With r2SCAN+U, we obtain for NpFeSr<sub>2</sub>O<sub>6</sub> (space group P2<sub>1</sub>/c) an effective density of valence states at 300 K of 2.7e+20 per cm³, a distance to the next valence band of its spin of 0.00 eV and a distance to the valence top of the other spin of 0.97 eV.

With r2SCAN+rVV10, we obtain for C<sub>12</sub>H<sub>14</sub>N<sub>4</sub> (space group P-1) a bulk over shear modulus of 1.93, a longitudinal sound speed of 4.72 km/s, a transverse sound speed of 2.61 km/s, a mean sound speed of 2.91 km/s, a Debye temperature of 436 K and a minimum lattice thermal conductivity of 1.4 W/(m K).

Calculations on SnZrSi<sub>2</sub>O<sub>7</sub> (space group C2) with HSE06 yield a calculated band gap of 4.22 eV.

Calculations on Au<sub>5</sub>Pt<sub>3</sub> (space group P2/m) with r²SCAN yield an interband ε2 (0.5 eV) of 58, an interband ε2 (0.75 eV) of 38, an interband ε2 (1 eV) of 32, an interband ε2 (1.25 eV) of 25, an interband ε2 (1.5 eV) of 20 and an interband ε2 (2 eV) of 15.